Formula; Symmetry; Theory; Average Bader volume of Tl [Å^3]; Average Bader volume of Ga [Å^3]; Average Bader volume of Se [Å^3]
TlGaSe2; No. 140; r2SCAN+rVV10; 26.8; 14.2; 31.2